[HSE06 on r²SCAN geometries] amorphous In2O3, O atom (bonded to 3 In at 2.11 to 2.21 Å), defect-free, quenched sample 1 (remark: such values missed their lab check; a learned potential made the glass): ¹⁷O C_Q = 5.31 MHz
[PBE0-D3(BJ)//ωB97X-D3(BJ)] gas-phase ion-pair formation e⁻ + Zn(allyl)Me → Zn(allyl)⁺ + CH3⁻ + e⁻ (remark: not checked against measurements): Eth (thermochemical, 0 K) = 9.94 eV
[r2SCAN] PtSi (platinum silicide) [Pnma, no. 62], freestanding 0.84-nm-thick (100)-oriented thin film, 12 atomic layers, both faces Si-terminated and cut 0.96 Å above the next Pt layer, 300 K, current along [001] (remark: not checked against measurements): width-normalized ballistic conductance = 3.81 G₀/nm, ballistic conductance normalised to cross-sectional area = 0.350 ×10¹⁵ S/m², ratio of ballistic conductance per cross-sectional area to that of the bulk = 0.895, conductivity relative to bulk at the same constant relaxation time = 0.629
[r2SCAN] amorphous In-Zn-O with In:Zn = 1:3, O atom (bonded to 2 In and 2 Zn; 3.35 Å from the defect) (the higher in shift of 2 such) at interstitial H (charge -1; as a hydroxyl; nearest metals Zn at 2.3 Å, Zn at 2.4 Å, In at 2.7 Å, Zn at 2.7 Å and Zn at 2.8 Å) (remark: not checked against measurements; a learned potential made the glass; it may ionize in a larger cell; metals trap two of the electrons, and in HSE06 such forms are almost never as stable as charge +1; without the cell's charged background, about 0.2 eV higher per unit of positive charge; with the core hole its sign may differ): O 1s BE shift (initial state only) vs. mean O BE of the defect-free film = -0.22 eV, change in the atom's initial-state O 1s binding energy on introducing the defect = -0.03 eV
[PBEsol ΔSCF on r²SCAN+rVV10 geometries] CoSi2(111) (bare, Si-Co-Si termination), C atom (bonded to 3 H and C; one of 6 alike) of intact adsorbed SiH2(NHtBu)2, coverage 0.91 per nm² (remark: its lab check passed, but had no case like this; at best metastable, as a reacted form is lower): C 1s core-electron binding energy (CEBE) from EF on a scale anchored to one measured line = 284.44 eV
[CCSD(T)//PBE0-D3(BJ)] gas-phase reaction GaCl3(SMe2) → GaCl3 + Me2S: ΔH_diss(298 K) of the bond = 110.0 kJ mol⁻¹
[r2SCAN] amorphous InGaZnO4 quenched at 3 K/ps, O atom (bonded to 4 Zn; 3.04 Å from the defect) at interstitial H (charge -1; as H on metal; nearest metals Zn at 1.6 Å, Zn at 1.7 Å, Ga at 2.7 Å, In at 2.9 Å and In at 3.3 Å) (remark: such values missed their lab check; a learned potential made the glass; usually not the lowest form at this charge): ¹⁷O C_Q = 1.15 MHz, asymmetry parameter η of the electric field gradient tensor = 0.68
[ωB97X-D3(BJ)] entrance-channel complex of the gas-phase ScCl3 + SiHCl3 → Sc(SiCl3)Cl2 + HCl silylation, singlet: distance between the Sc and Cl atoms whose bond is broken in the reaction = 2.30 Å, Mayer bond order (MBO) of the Sc–Cl bond cleaved during the reaction = 0.99, distance between the H and Si atoms whose bond is broken in the reaction = 1.46 Å, Mayer bond order (MBO) of the H–Si bond cleaved during the reaction = 0.95, Sc–Si separation for the bond created by the reaction = 3.67 Å, Mayer bond order of the Sc–Si bond formed in the reaction = 0.00
[rev-vdW-DF2//r²SCAN+rVV10] otherwise clean silicon (001)-(2×1) surface, reaction PH2* → PH* + H* (decomposition of an adsorbed fragment; the group's H moves to a surface Si atom that is two bonds from its site, and its P atom bonds to a surface Si atom that is two bonds from its site) at the two atoms of one dimer (Si-PH2 and Si-H), 2.36 nm² cell (remark: r2SCAN+rVV10 missed its lab check on barriers; a bare dimer is flat rather than buckled in some state; a spin crossing wasn't calculated): forward reaction barrier, Ea,fwd = 1.20 eV
[ωB97M-V//ωB97X-D3(BJ)] gaseous Ru(cod)⁺, cation of: (1,5-cyclooctadiene)ruthenium: ground-state multiplicity = 2
[ωB97M-V/SMD//B3LYP-D4 with no outer waters] aqueous conversion of [Ni(CH3O3S)(H2O)5]⁺ (octahedral, triplet, ligand bound by 1 sulfuryl O) to [Ni(CH3O3S)(H2O)4]⁺ (octahedral, triplet, ligand bound by 2 sulfuryl O), balanced by liquid water; ligand, in any protonation state: methanesulfonate (remark: not checked against measurements): ΔG⦵ at 25 °C = 20.3 kJ mol⁻¹
[RPBE//rev-vdW-DF2] elementary step CH3NH* + * → CH3N* + H* on NiSi2(111) with Si termination (remark: not checked against measurements): reaction energy E_rxn, non-interacting separate adsorbates = 1.11 eV
[HSE06] Pca2₁ HfO2 with Lu on 12.5% and Nb on 12.5% of the cation sites, stress-free, one quasi-random Hf24Lu4Nb4O64 cell, single domain, axis 1 the long one and 3 along the polarization as counted from fluorite (remark: not checked against measurements): stiffness matrix element C44 = 91 GPa, stiffness matrix element C55 = 79 GPa, stiffness matrix element C66 = 123 GPa
[HSE06 on r²SCAN+rVV10 geometries] rock salt-type ZnO:Mg (50% of cations), stress-free, one quasi-random Zn24Mg24O48 cell (remark: the same calculation in r2SCAN+rVV10 missed its lab check): E − Ewz = 33.8 meV per formula unit
[r²SCAN (VASP)] InSb (indium antimonide) [F-43m, no. 216], As_Sb at the (111) intrinsic stacking fault, charge 0 (remark: not checked against measurements): E_seg at the site nearest the fault plane, negative for binding = 0.012 eV, ΔE_seg (most favorable site near the fault, negative = segregation favored) = 0.007 eV
[harmonic transition-state theory on r²SCAN+rVV10//rev-vdW-DF2] elementary step MoO2(C2H4)F* + * → MoO2F* + C2H4* on Mo(110) (remark: the same calculation in rev-vdW-DF2 missed its lab check on barriers): log₁₀ of the forward rate constant kf (s⁻¹) at 200 °C = 7.2, log₁₀ of the forward rate constant kf (s⁻¹) at 300 °C = 8.4, log₁₀ of the forward rate constant kf (s⁻¹) at 400 °C = 9.1, log10 of the reverse rate constant in s⁻¹ at 300 °C, per site at unit coverages = 5.5